* Pt2Si [I4/mmm], in shear on (010) along [100], other stresses relaxed: r²SCAN strain energy (at 1.4% shear strain) 1.6 meV/atom, strain energy (at 2.4% shear strain) 5.0 meV/atom, strain energy (at 3% shear strain) 7.4 meV/atom, strain energy (at 3.5% shear strain) 10.2 meV/atom, strain energy (at 3.9% shear strain) 12.9 meV/atom
* hafnium disulfide [P3̄m1, no. 164], 1T, uniaxial stress, tensile along [0001], other stress components fully relaxed: r²SCAN+rVV10 strain energy (at 1% tensile strain) 0.2 meV/atom, strain energy (at 2.5% tensile strain) 1.3 meV/atom, strain energy (at 5% tensile strain) 4.7 meV/atom, strain energy (at 7.5% tensile strain) 9.3 meV/atom, strain energy (at 8.8% tensile strain) 11.8 meV/atom, strain energy (at 10% tensile strain) 14.3 meV/atom
* indium phosphide [P6₃mc, no. 186], wurtzite, uniaxial tension along [101̄0], all other stress components relaxed: r²SCAN strain energy (at 15% tensile strain) 147.2 meV/atom, strain energy (at 17.5% tensile strain) 191.8 meV/atom, strain energy (at 18.4% tensile strain) 207.3 meV/atom, strain energy (at 20% tensile strain) 237.3 meV/atom, strain energy (at 22.5% tensile strain) 279.8 meV/atom
* niobium trialuminide [I4/mmm, no. 139], D0₂₂, equal biaxial tensile strain within the (100) plane, zero stress along the plane normal: r²SCAN (remark: past the first instability in r2SCAN) strain energy (at 10% biaxial strain) 211.5 meV/atom, strain energy (at 11% biaxial strain) 247.1 meV/atom, strain energy (at 12% biaxial strain) 282.9 meV/atom, strain energy (at 14% biaxial strain) 329.6 meV/atom
* aluminum phosphide [F4̄3m, no. 216], under (111)[11̄0] shear, all other stress components relaxed: r²SCAN strain energy (at 1.4% shear strain) 0.5 meV/atom, strain energy (at 3.5% shear strain) 3.3 meV/atom, strain energy (at 7% shear strain) 13.0 meV/atom, strain energy (at 10.5% shear strain) 29.0 meV/atom, strain energy (at 14% shear strain) 50.7 meV/atom, strain energy (at 17.5% shear strain) 77.6 meV/atom
* SnO [P4/nmm], litharge structure, in tension along [001], other stresses relaxed: r²SCAN+rVV10 strain energy (at 13.8% tensile strain) 20.1 meV/atom, strain energy (at 15% tensile strain) 22.7 meV/atom, strain energy (at 17.5% tensile strain) 27.9 meV/atom, strain energy (at 20% tensile strain) 33.0 meV/atom
* Ge3N4 [P63/m], β-Si3N4-type structure, in tension along [10-10], other stresses relaxed: r²SCAN strain energy (at 15% tensile strain) 194.5 meV/atom, strain energy (at 17.5% tensile strain) 259.6 meV/atom, strain energy (at 20% tensile strain) 330.5 meV/atom, strain energy (at 22.5% tensile strain) 404.7 meV/atom
* PtAl2 [Fm-3m], fluorite-type structure, in uniaxial strain normal to (100), lateral lattice held: r²SCAN strain energy (at 18% tensile strain) 245.2 meV/atom, strain energy (at 21% tensile strain) 320.1 meV/atom, strain energy (at 24% tensile strain) 401.5 meV/atom